First-principles data

According to GGA-PBEsol, Al3GaS6 (Cm) has an aggregate shear-wave velocity VS of 2.793 km/s and a θD from the mean sound velocity of 321.1 K.
According to PET-OMAD-S (machine-learned potential), Y3Sc3C2 (C2, No. 5) has an aggregate shear-wave velocity VS of 2.913 km/s and a θD from the mean sound velocity of 345.9 K.
According to SevenNet-l3i5 (machine-learned potential), ordered Sr0.5Ca0.5AgO2 (P-1, No. 2) has an aggregate shear-wave velocity VS of 2.478 km/s and a θD from the mean sound velocity of 334.7 K.
According to MACE-MPA-0 (machine-learned potential), Ru2Co11NiZn2 (I4/mmm, No. 139) has an aggregate shear-wave velocity VS of 3.065 km/s and a θD from the mean sound velocity of 448.4 K.
At the MACE-MPA-0+D3(BJ) (machine-learned potential) level, Hf5Zr3N8O4 (Imm2) shows an aggregate shear-wave velocity VS of 2.177 km/s and a θD from the mean sound velocity of 282.4 K.
According to EAM (force field), Co8PdPtNi4 (Pm, No. 6) has an aggregate shear-wave velocity VS of 2.469 km/s and a θD from the mean sound velocity of 363.8 K.
According to PET-OMat-S+D3(BJ) (machine-learned potential), CsRbNiBi2 (Cmcm) has an aggregate shear-wave velocity VS of 1.175 km/s and a θD from the mean sound velocity of 118.2 K.
According to SevenNet-0 (machine-learned potential), Ca2Co2BC (Imma, No. 74) has an aggregate shear-wave velocity VS of 2.553 km/s and a θD from the mean sound velocity of 329.0 K.
At the SevenNet-0 (machine-learned potential) level, ordered Mg6ZnIn1.5Ga0.5 (P-6, No. 174) shows an aggregate shear-wave velocity VS of 1.652 km/s and a θD from the mean sound velocity of 199.5 K.
According to MACE-MPA-0 (machine-learned potential), Sc6Zn4CdSi (Cmmm, No. 65) has an aggregate shear-wave velocity VS of 2.666 km/s and a θD from the mean sound velocity of 331.1 K.
According to PET-MAD-S 1.6 (machine-learned potential), Ti2TaMoC3 (P-1) has an aggregate shear-wave velocity VS of 3.680 km/s and a θD from the mean sound velocity of 534.9 K.
According to GGA-PBEsol, ordered CsZn0.25Cd0.75As (I-42m, No. 121) has an aggregate shear-wave velocity VS of 1.570 km/s and a θD from the mean sound velocity of 166.7 K.
At the GGA-PBEsol level, MnPt2Sn4 (R-3m, No. 166) shows an aggregate shear-wave velocity VS of 1.958 km/s and a θD from the mean sound velocity of 237.1 K.
According to PET-MAD-S 1.6 (machine-learned potential), TaNb3Au2 (Imma) has an aggregate shear-wave velocity VS of 1.752 km/s and a θD from the mean sound velocity of 225.2 K.
According to SevenNet-0 (machine-learned potential), KTlLiRhF6 (F-43m, No. 216) has an aggregate shear-wave velocity VS of 1.621 km/s and a θD from the mean sound velocity of 224.1 K.
According to PET-OMat-S (machine-learned potential), Mg4LaCePtCu (Amm2, No. 38) has an aggregate shear-wave velocity VS of 2.173 km/s and a θD from the mean sound velocity of 253.6 K.
According to GGA-PBEsol, ZrPtNi2Pd2 (Imm2, No. 44) has an aggregate shear-wave velocity VS of 2.713 km/s and a θD from the mean sound velocity of 373.6 K.
According to PET-MAD-S 1.6 (machine-learned potential), HfZrMoSi2 (Cmmm, No. 65) has an aggregate shear-wave velocity VS of 3.765 km/s and a θD from the mean sound velocity of 483.5 K.
According to PET-MAD-S 1.6 (machine-learned potential), Ti3SiGe5 (C2, No. 5) has an aggregate shear-wave velocity VS of 3.457 km/s and a θD from the mean sound velocity of 456.8 K.
At the optPBE-vdW level, AgAlTeSe (I2_12_12_1, No. 24) shows an aggregate shear-wave velocity VS of 1.733 km/s and a θD from the mean sound velocity of 189.9 K.
At the r²SCAN level, RbK2Ag3C6 (C2/m) shows an aggregate shear-wave velocity VS of 2.180 km/s and a θD from the mean sound velocity of 248.0 K.
According to SevenNet-l3i5 (machine-learned potential), CdSr2Ca2O5 (Cm, No. 8) has an aggregate shear-wave velocity VS of 3.231 km/s and a θD from the mean sound velocity of 429.9 K.
At the PET-OMAD-S (machine-learned potential) level, ordered HfTe1.5Se2.5 (Pm, No. 6) shows an aggregate shear-wave velocity VS of 2.036 km/s and a θD from the mean sound velocity of 224.2 K.
According to r²SCAN, ScMo2Al3In (Fmm2, No. 42) has an aggregate shear-wave velocity VS of 3.770 km/s and a θD from the mean sound velocity of 481.3 K.